First-principles data

Crystal; Symmetry; System; Functional; Result
Ca6NiSb2; No. 189; Sn_Sb center, site fraction 1/12; r2SCAN meta-GGA; substitution energy 1.21 eV
Ca3Cu2Al7; No. 12; Ag_Cu center, site fraction 1/6; DFT (PBEsol); "unit cell dimension a 9.607 Å; b-axis lattice constant 5.546 Å; c 9.134 Å; mean distance between the dopant and its 6 nearest neighbours 2.627 Å; volume change per atom 1.004 %"